Calculated properties

| Compound | Symmetry | lab value | Method | Formation energy [eV per atom] |
|---|---|---|---|---|
| CsSbS2 | C2/c | - | r2SCAN | -0.87 |
| CeOCl | P4/nmm, no. 129 | formation enthalpy -1004 kJ/mol (298 K) | r2SCAN+U | -3.51 |
| RbLi₂AuSi₄ | Pmmn, no. 59 | - | r2SCAN+rVV10 | -0.14 |
| TaMoN₂ | P6₃/mmc, no. 194 | - | r2SCAN | -0.90 |